Calculated properties

Compound  Symmetry  Functional  Formation energy [eV per atom]
Er3RhB4  P-6m2  DFT (r2SCAN)  -0.7
hexagonal Nb5ZnGa3  P6_3/mcm, #193  DFT (r2SCAN)  -0.4
triclinic Na4Ni7O16  P-1, #2  r2SCAN+U  -1.0
tetragonal PtSnGe2As4  I-42m, #121  HSE06+D3  0.0